a body-centered cubic K (100)/cubic PbS (100) stack was studied in r²SCAN+rVV10 (remark: this method failed a lab check: work of separation), where its work of separation equals 0.44 J/m². Within r²SCAN+rVV10, Cmcm CaAg(111) on F-43m InAs(110) (remark: this method failed a lab check: work of separation) is found to have a work of separation of 1.37 J/m².